First-principles data

Within r2SCAN+U, Mg₂CdPuO₆ [#146] is found to have a mean Bader basin volume (Mg) of 4.8 Å³, a mean Bader basin volume (Cd) of 14.2 Å³, a mean Bader basin volume (Pu) of 14.0 Å³ and a mean Bader basin volume (O) of 14.0 Å³.
Within r2SCAN meta-GGA, NaYP2O7 [P21] is found to have a mean Bader basin volume (Na) of 8.9 Å³, a mean Bader basin volume (Y) of 12.8 Å³, a mean Bader basin volume (P) of 2.8 Å³ and a mean Bader basin volume (O) of 17.1 Å³.
Within r2SCAN meta-GGA, BaPt₂GeSi [#129] is found to have a mean Bader basin volume (Ba) of 22.6 Å³, a mean Bader basin volume (Pt) of 23.8 Å³, a mean Bader basin volume (Ge) of 16.7 Å³ and a mean Bader basin volume (Si) of 13.9 Å³.
Co₆Ga₅ [#12] was studied in r2SCAN meta-GGA, where its mean Bader basin volume (Co) equals 12.0 Å³ and its mean Bader basin volume (Ga) equals 13.1 Å³.
Within r2SCAN meta-GGA, Y₃RhPt [#14] is found to have a mean Bader basin volume (Y) of 17.9 Å³, a mean Bader basin volume (Rh) of 32.4 Å³ and a mean Bader basin volume (Pt) of 36.5 Å³.
Within r2SCAN meta-GGA, Mg₃RhPd₂ [#123] is found to have a mean Bader basin volume (Mg) of 5.4 Å³, a mean Bader basin volume (Rh) of 25.4 Å³ and a mean Bader basin volume (Pd) of 25.2 Å³.
Within r2SCAN meta-GGA, MnNi₄Ge [#12] is found to have a mean Bader basin volume (Mn) of 10.0 Å³, a mean Bader basin volume (Ni) of 11.2 Å³ and a mean Bader basin volume (Ge) of 13.1 Å³.
Within r2SCAN meta-GGA, LaY₂Ni₆ [#191] is found to have a mean Bader basin volume (La) of 20.6 Å³, a mean Bader basin volume (Y) of 15.5 Å³ and a mean Bader basin volume (Ni) of 18.0 Å³.
Ti₄ZnN₂ [#63] was studied in r2SCAN meta-GGA, where its mean Bader basin volume (Ti) equals 10.3 Å³, its mean Bader basin volume (Zn) equals 20.7 Å³ and its mean Bader basin volume (N) equals 11.9 Å³.
Within r2SCAN meta-GGA, NdOCl [P4/nmm] is found to have a mean Bader basin volume (Nd) of 17.1 Å³, a mean Bader basin volume (O) of 12.7 Å³ and a mean Bader basin volume (Cl) of 26.0 Å³.
Within r2SCAN meta-GGA, Y6Au5Ga [Immm] is found to have a mean Bader basin volume (Y) of 15.8 Å³, a mean Bader basin volume (Au) of 30.9 Å³ and a mean Bader basin volume (Ga) of 27.6 Å³.
Mg14MnCu [P-6m2] was studied in r2SCAN meta-GGA, where its mean Bader basin volume (Mg) equals 15.7 Å³, its mean Bader basin volume (Mn) equals 59.6 Å³ and its mean Bader basin volume (Cu) equals 41.1 Å³.
SrAuAl [#194] was studied in r2SCAN meta-GGA, where its mean Bader basin volume (Sr) equals 20.0 Å³, its mean Bader basin volume (Au) equals 40.7 Å³ and its mean Bader basin volume (Al) equals 17.5 Å³.
LuBiCd2O6 [R-3] was studied in r2SCAN meta-GGA, where its mean Bader basin volume (Lu) equals 11.7 Å³, its mean Bader basin volume (Bi) equals 12.2 Å³, its mean Bader basin volume (Cd) equals 15.5 Å³ and its mean Bader basin volume (O) equals 13.6 Å³.
Within r2SCAN meta-GGA, Mn₂ZrAl [#225] is found to have a mean Bader basin volume (Mn) of 17.0 Å³, a mean Bader basin volume (Zr) of 15.6 Å³ and a mean Bader basin volume (Al) of 15.0 Å³.
Within r2SCAN+rVV10, Ag₃ZrBr₇ [#8] is found to have a mean Bader basin volume (Ag) of 23.1 Å³, a mean Bader basin volume (Zr) of 12.8 Å³ and a mean Bader basin volume (Br) of 34.0 Å³.